First-principles data

- otherwise hydrogen-terminated Si(110) surface, band of the Si-Si stretch of SiH3 bonded to Si (mixed with the motion of the slab's own bonds; Si-Si stretch of SiH2 bonded to two Si; one mode per cell) at the reacting site before the step Si2H5* → SiH* + SiH4(g) (at two bonded surface atoms (Si-Si2H5 and Si-H)), 1.3 nm² supercell: rev-vdW-DF2 (remark: not checked against measurements; less sure, as it couples to atoms that were held) IR intensity per cell with the field normal to the surface 0.3 km/mol
- amorphous HfO2 with 6.7 OH per nm², band of the antisymmetric Hf-O stretch of OH bonded to two Hf (one mode per cell), 1.2 nm² cell: rev-vdW-DF2 (remark: not checked against measurements; one small patch, and a learned potential made the glass; less sure, as it couples to atoms that were held) IR intensity per cell with the field normal to the surface 7.6 km/mol